We ran r²SCAN+rVV10 on the reaction O-H* + Ru(tmm)(CO)3 → O-Ru(CO)3(tmm·H)* (Ru(tmm)(CO)3 = tricarbonyl(trimethylenemethane)ruthenium) at a full inhibitor layer of benzotriazole (bound by benzotriazole + OH* → C6H4N3* + H2O; 2.1 per nm²), less one molecule per cell, on amorphous SiO₂ with 4.1 OH/nm² (1.45 nm² surface unit cell) (remark: not checked against measurements; a lower path may exist; one patch of a glass that a learned potential made; the reference layer relaxed to a lower form; the slab has a lower form) and found that its TS energy relative to separated reactants is 0.80 eV, its surface reaction barrier starting from the adsorbed state is 1.53 eV and its change in transition-state energy due to the inhibitor (inhibited − uninhibited, most favorable site on each) is 0.63 eV.